Computed values

Co5 Hf6 Ru1 (Immm) by r²SCAN => (ρλ)_max (worst transport axis) 21.3 ×10⁻¹⁶ Ω m², degree of spin polarization of the current 43 %
O12 Sb1 Se4 V1 (P2$_{1}$/c) by r²SCAN => Sb NQCC (absolute value) 66.6 MHz, frequency of the uppermost Sb NQR line 19.6 MHz
RbGa2P5O16 (Pc) by r²SCAN => conduction-band effective mass 0.53 m_e
orthorhombic Eu$_{2}$SiO$_{4}$ by r²SCAN => effective electron mass in the b direction 0.41 m_e, electron effective mass along c 0.43 m_e, effective mass of electrons along the crystallographic a axis 0.59 m_e